{"formula": "RhPt3Zn4", "sg": "#123", "xc": "PBEsol", "volume per atom [Å³/atom]": 13.7}
{"formula": "ScInTe2", "sg": "Cm", "xc": "r²SCAN+SOC", "volume per atom [Å³/atom]": 31.1}
{"formula": "LaMnCo2", "sg": "#166", "xc": "SevenNet-0 (machine-learned potential)", "volume per atom [Å³/atom]": 17.6}
{"formula": "CuAl3As2Se2", "sg": "P-4m2", "xc": "r²SCAN", "volume per atom [Å³/atom]": 22.2}